Computed values

r2SCAN + spin-orbit coupling run on KTl₃In₂Cl₆ (C2/m) finished: SOC-corrected r2SCAN band gap = 2.28 eV
r2SCAN + spin-orbit coupling run on Ba6N2Te3 (R-3c) finished: SOC-corrected r2SCAN band gap = 1.82 eV